| Compound | Case | Theory | Remark | Result |
|---|---|---|---|---|
| 2D MoS2 (one monolayer thick) after swapping 11.5 S atoms per square nanometre for F | reaction S(surface) + 1/2 F2(g) → F(surface) + 1/2 S2(g), lateral cell area of 1.40 nm² | r2SCAN+rVV10 | not checked against measurements | ΔE_r averaged over coverage from 0 to this value -0.59 eV |
| β-Si3N4 (10-10) facet modified from the bare state by swapping out 2 N for 3 O at a coverage of 6.0 swaps per nm² | reaction 2 N(surface) + 3 H2O(g) → 3 O(surface) + 2 NH3(g), lateral cell area of 1.32 nm² | HSE06//r2SCAN+rVV10 | not checked against measurements; the slab may be too thin | ΔE_r averaged over coverage from 0 to this value -5.18 eV; mean reaction energy between 4.5 nm⁻² and this coverage -1.61 eV |
| initially bare Ir(111), after adsorbing 3.9 Br per nm² | reaction HBr(g) → Br(surface) + 1/2 H2(g), 0.76 nm² cell | rev-vdW-DF2//r2SCAN+rVV10 | r2SCAN+rVV10 missed its lab check | ΔE_r averaged over coverage from 0 to this value -1.29 eV |
| H/Ni(100) with 16.7 H atoms nm⁻² adsorbed on the originally clean surface | reaction 1/2 H2(g) → H(surface), lateral cell area of 0.96 nm² | rev-vdW-DF2//r2SCAN+rVV10 | r2SCAN+rVV10 missed its lab check; its electronic state is in doubt | ΔE_r averaged over coverage from 0 to this value -0.53 eV; mean reaction energy between 12.5 nm⁻² and this coverage -0.54 eV |
| F/Al(100) with 0.8 F atoms nm⁻² adsorbed on the originally clean surface | reaction 1/2 F2(g) → F(surface), lateral cell area of 1.27 nm² | rev-vdW-DF2//r2SCAN+rVV10 | r2SCAN+rVV10 missed its lab check | ΔE_r averaged over coverage from 0 to this value -4.19 eV |
| hydroxylated m-ZrO2 (-111) surface, bridging OH density 4.5 nm⁻², following replacement of 4.5 OH nm⁻² by Br | reaction OH(surface) + HBr(g) → Br(surface) + H2O(g), lateral cell area of 1.33 nm² | rev-vdW-DF2//r2SCAN+rVV10 | not checked against measurements | ΔE_r averaged over coverage from 0 to this value -0.32 eV; mean reaction energy between 3.0 nm⁻² and this coverage -0.02 eV |
| initially bare amorphous HfO2, after replacing 10.0 O per nm² by 2 F each | reaction O(surface) + F2(g) → 2 F(surface) + 1/2 O2(g), 1.20 nm² cell | RPBE//r2SCAN+rVV10 | not checked against measurements; a rebuilt layer, which a real surface needn't reach; one patch of a glass that a learned potential made; the slab may be too thin | ΔE_r averaged over coverage from 0 to this value -4.32 eV |
| initially bare NiAl(110), after adsorbing 8.7 S per nm² | reaction 1/2 S2(g) → S(surface), 0.92 nm² cell | RPBE//r2SCAN+rVV10 | r2SCAN+rVV10 missed its lab check; a rebuilt layer, which a real surface needn't reach | ΔE_r averaged over coverage from 0 to this value -1.62 eV; mean reaction energy between 4.3 nm⁻² and this coverage -1.28 eV |